{"formula": "Cd2Li2Rb2S3Se", "sg": "C2", "xc": "optB88-vdW", "computed band gap E_g [eV]": 1.83}